Calculated properties

B1 BaSe / r2SCAN+D3 / formation energy -2.41 eV/atom; vs experiment: formation enthalpy = -89 kcal/mol (298.15 K)
UAl3 intermetallic [Pm-3m, no. 221] / PBE+D3 / formation energy -0.08 eV/atom; vs experiment: formation enthalpy = -25.2 kcal/mol, or -0.273 eV/atom